Task: estimate the r2SCAN result for NiAlNO (space group P4/nmm).
Answer: V/N 10.4 Å3/atom